{"compound": "Ni21B20 (nickel boride)", "space_group": "C2/m", "system": "(001)-oriented surface", "method": "DFT-r2SCAN", "r2SCAN energy change on adsorption of CH4 without dissociation [eV]": -0.45}
{"compound": "LuCu4Ag", "space_group": "F-43m", "system": "(111) surface", "method": "DFT-r2SCAN", "r2SCAN energy change on adsorption of CH4 without dissociation [eV]": -0.18}
{"compound": "Y3Zr2Sn2Sb", "space_group": "Cmcm", "system": "(100) surface", "method": "DFT-r2SCAN", "r2SCAN energy change on adsorption of CH4 without dissociation [eV]": -0.23}
{"compound": "Zr-In-Ga compound Zr4InGa11", "space_group": "I4/mmm", "system": "(111)-oriented surface", "method": "DFT-r2SCAN", "r2SCAN energy change on adsorption of CH4 without dissociation [eV]": -0.13}